DFT results

amorphous InGaZnO4 cooled from the melt at 270 K/ps, 20 O atoms (those within 4 Å of the defect) at an O vacancy holding one H (charge +1; as H on metal; the missing O was bonded to 1 In and 3 Zn; nearest metals Zn at 1.9 Å, Zn at 2.3 Å, In at 2.6 Å, Zn at 2.9 Å and Ga at 3.2 Å) by r2SCAN meta-GGA (remark: not checked against measurements; a learned potential made the glass; includes a lasting rearrangement of the glass; without the cell's charged background, about 0.2 eV higher per unit of positive charge) => mean initial-state O 1s binding-energy shift (relative to the same atoms without the defect) -0.24 eV